First-principles data

[HSE06 on r2SCAN+rVV10 geometries] polar orthorhombic (Pca21) HfO2, (011) film at +3% biaxial strain, uniform polarization reversal with the polar and spacer layers swapping roles: calculated Eg (at the transition state) = 6.76 eV
[r2SCAN+rVV10] CH3 on amorphous Al2O3 with 7.2 OH/nm², coverage 0.90 per nm², intact (remark: one small patch, and a learned potential made the glass; the surface is metastable, as it has a lower form): Bader charge on the adsorbate (net, positive for electron loss) = 0.01 e, vacuum level shift ΔE_vac due to adsorption = -0.20 eV, adsorbate spin magnetic moment from Hirshfeld partitioning (absolute value) = 0.84 μB
[r2SCAN] TiSi2 (titanium disilicide) (space group Fddd), substrate-free layer, 1.07 nm thick, parallel to the (001) plane, with a the shortest axis and c the longest, 5 atomic layers, with 5.1 F atoms/nm² adsorbed in an ordered layer on the top face (remark: not checked against measurements; for the clean film: magnetic here, unlike the bulk, perhaps spuriously): E_ads per F atom (vs. ½ F2, negative = exothermic, ZPE excluded) = -4.64 eV
[ωB97M-V/SMD//B3LYP-D4] aqueous cleavage of the Si-Si bond of SiH2(OH)-SiH2BH3⁻ (a cluster model of boron-doped silicon) by OH⁻, 3 further explicit waters, etchant at 1 mol/L, associative path (remark: this method missed its lab check; continuum solvation is poor at so high a charge): ΔE_elec of the reactant complex vs. separated reactants = -59.5 kJ/mol, electronic energy of the first transition structure (Si–O formation accompanied by H transfer) measured from the reactants at infinite separation = -4.6 kJ/mol, relative electronic energy of the first intermediate (adduct, separated reactants = 0) = -34.7 kJ/mol, ΔE‡_elec (separated reactants → TS2, Si–Si bond rupture) = 20.1 kJ/mol, E_elec rel. to isolated reactants (2nd intermediate, bond broken, new group on centre) = -2.0 kJ/mol, electronic energy of the hydrogen-transfer transition state (TS3) referenced to the infinitely separated reactants = 8.4 kJ/mol